According to PBE, BiNaSr (P-62m, hexagonal) has a net moment of 0.00 μB/atom.
According to PBE, CuGeY (P63mc, hexagonal) has a net moment of 0.00 μB/atom.
When CrTe (P63/mmc) is measured, the saturation moment per atom is 1.23 μB (NiAs type). According to PBE, NiAs-type CrTe has a net moment of 1.94 μB/atom.
According to PBE, GaReSc (P4/nmm, tetragonal) has a net moment of 0.00 μB/atom.
At the r²SCAN+U level, LuNbO4 (P4/nbm, tetragonal) shows a net moment of 0.00 μB/atom.
At the r²SCAN level, Lu(SO4)(OH) (Pnma) shows a net moment of 0.00 μB/atom.
At the r²SCAN level, Be4Lu2O (P-6m2, hexagonal) shows a net moment of 0.00 μB/atom.
At the r²SCAN level, BiK6Sb (Fm-3m, cubic) shows a net moment of 0.00 μB/atom.